compound & symmetry & case & functional & result \\
\hline
C6H7O2N3 & P2_12_12_1, no. 19 & - & G0W0 with the Bethe-Salpeter equation (from r2SCAN) & lowest direct excitonic transition energy from G₀W₀ and the Bethe–Salpeter equation 2.52 eV; calculated exciton binding energy included in the optical gap 0.93 eV; Eb (lowest singlet exciton, G0W0 QP levels) 0.93 eV \\
AlMn6ScGe5 & P-6m2, no. 187 & - & r²SCAN & maximum on-site magnetic moment 3.05 μ_B; μ_0M_s 0.00 T; absolute value of the spin polarization at EF 0.00 %; energetic preference for ferromagnetism over the lowest-lying alternative ordering -8.3 meV per magnetic atom \\
In4Pt3 & R-3m, no. 166 & (10-11) face & r²SCAN & surface energy γ 0.85 J m-2 \\
hexagonal Al2CaO4 & - & - & r²SCAN & shear modulus G 46 GPa; Young's modulus of elasticity 117 GPa \\
2H-NiBaO3 & - & - & r2SCAN+U & compression modulus 99 GPa \\
BaS2C2N2 & C2/c, no. 15 & - & r²SCAN & compression modulus 19 GPa \\
Ba3SiO5 & I4/mcm, no. 140 & - & HSE06 & calculated Eg^dir 5.04 eV \\
In2FeMn & P4/mmm, no. 123 & - & r²SCAN & calculated bandgap 0.00 eV \\